DFT results

compound & case & method & remark & result \\
\hline
Cl diffusion along the coincidence interface of Ru(0001) with Si-terminated 3C-SiC(111) & matched at 4:3 surface cells, rotated by 30°, SiC strained by 1.4% and 1.4% & RPBE & the same calculation in r2SCAN missed its lab check; an idealized interface & substitutional chlorine energy relative to the most stable chlorine state there 0.00 eV; energy difference between the substitutional Cl–vacancy pair on Ru sites and the most stable state of Cl there 0.34 eV; relative stability of the Cl interstitial/interstitialcy (energy above the lowest-energy Cl state there) 2.00 eV \\
Cl diffusion in Rh (bulk) & - & DFT (r2SCAN) & this method missed its lab check & substitutional chlorine energy relative to the most stable chlorine state there 0.00 eV; energy difference between the substitutional Cl–vacancy pair on Rh sites and the most stable state of Cl there 0.44 eV; relative stability of the Cl interstitial/interstitialcy (energy above the lowest-energy Cl state there) 2.51 eV \\
Cl diffusion along the coincidence interface of Mo(110) with N-terminated wurtzite AlN(000-1) & matched at 6:5 surface cells, rotated by 19.5°, AlN strained by 1.4% and -0.6% & RPBE & the same calculation in r2SCAN missed its lab check; an idealized interface & substitutional chlorine energy relative to the most stable chlorine state there 0.05 eV; energy difference between the substitutional Cl–vacancy pair on Mo sites and the most stable state of Cl there 0.00 eV \\
diffusive transport of chlorine along the Σ3[1$\bar{1}$0](112) symmetric tilt GB in copper (fcc) & - & RPBE & the same calculation in r2SCAN missed its lab check & substitutional chlorine energy relative to the most stable chlorine state there 0.00 eV; energy difference between the substitutional Cl–vacancy pair on Cu sites and the most stable state of Cl there 0.17 eV; relative stability of the Cl interstitial/interstitialcy (energy above the lowest-energy Cl state there) 0.61 eV \\
Cl diffusion along the coincidence interface of Ir(111) with bcc Ta(110) & matched at 6:5 surface cells, rotated by 19.5°, Ta strained by 0.8% and -1.3% & DFT (PBEsol) & the same calculation in r2SCAN missed its lab check; an idealized interface & substitutional chlorine energy relative to the most stable chlorine state there 0.08 eV \\